Crystal, Symmetry, Case, Method, Remark, Phonon thermal conductivity at 200 K [W/m·K], Phonon thermal conductivity at 400 K [W/m·K], Phonon thermal conductivity at 600 K [W/m·K]
ZnTe, F-43m, "Ge on Zn's site, neutral, 1e20 defects/cm³", PBEsol (partly with r2SCAN force constants) + T-matrix and Boltzmann transport, "the same calculation in r2SCAN missed its lab check; from a small supercell, whose images affect the defect strongly", 9.84, 5.64, 3.93
BN, F-43m, "Si(i), charge +2, defect conc. 1E20 cm-3, w/o free-carrier scattering", r2SCAN + T-matrix and Boltzmann transport, this method missed its lab check on dopants that give free carriers; the defect's scattering is probably a little low, 300, 204, 186
alpha-Ga2O3, R-3c, "Mg on Ga's site, charge +1, no free-carrier scattering, 1e20 defects/cm³, averaged over directions", r2SCAN + T-matrix and Boltzmann transport, this method missed its lab check on dopants that give free carriers; the defect's scattering is probably a little low, 22.0, 10.5, 7.06
zinc blende GaSb, F-43m, "Sn(Sb), charge -1, defect conc. 1E20 cm-3, w/o free-carrier scattering", r2SCAN + T-matrix and Boltzmann transport, this method missed its lab check on dopants that give free carriers; the defect's scattering is probably a little low, 50.6, 23.6, 14.6
wurtzite GaN, P63mc, "Sb(Ga), charge state +1, 1 unpaired electron, free-carrier scattering neglected, defect concentration 1×10²⁰ cm⁻³, directionally averaged", r2SCAN + T-matrix and Boltzmann transport, this method missed its lab check on dopants that give free carriers; the defect's scattering is probably a little low; leaves out scattering by the defect's spin or reorientation, 77.3, 58.8, 46.8
C, Fd-3m, "Ca on C's site, charge +2, 2 unpaired electrons, no free-carrier scattering, 1e20 defects/cm³", HSE06 (partly with r2SCAN force constants) + T-matrix and Boltzmann transport, "the same calculation in r2SCAN missed its lab check on dopants that give free carriers; leaves out scattering by the defect's spin or reorientation; may not be converged in the phonon mesh; rough, as its spin state depends on the k-points", 693, 457, 405
MgO, Fm-3m, "Pd(Mg), defect conc. 1E20/cm³, zero charge, 2 unpaired e⁻", HSE06 (partly with r2SCAN force constants) + T-matrix and Boltzmann transport, the same calculation in r2SCAN missed its lab check; leaves out scattering by the defect's spin or reorientation, 60.2, 32.0, 21.1
zinc blende Ge0.5Si0.5, -, "Fe(Si), ordered model, q = -2, spin moment 4 μB, without phonon-carrier scattering, n_def = 1×10²⁰ cm⁻³", r2SCAN + T-matrix and Boltzmann transport, "this method missed its lab check on dopants that give free carriers; leaves out scattering by the defect's spin or reorientation; the real, disordered material conducts heat much less well", 65.4, 38.3, 28.8
4H-SiC, P63mc, "Ta on C's site, 4H polytype, quasi-cubic (k) C site, charge +3, Ta relaxed off the site, like an interstitial beside a vacancy, no free-carrier scattering, 1e20 defects/cm³, averaged over directions", r2SCAN + T-matrix and Boltzmann transport, this method missed its lab check on dopants that give free carriers; the defect's scattering is probably a little low, 135, 75.6, 57.6
zinc blende GaP, F-43m, "B(i), charge +1, defect conc. 1E20 cm-3, w/o free-carrier scattering", PBEsol (partly with r2SCAN force constants) + T-matrix and Boltzmann transport, "the same calculation in r2SCAN missed its lab check on dopants that give free carriers; the defect's scattering is probably a little low; from a small supercell, whose images affect the defect strongly", 35.2, 20.7, 15.2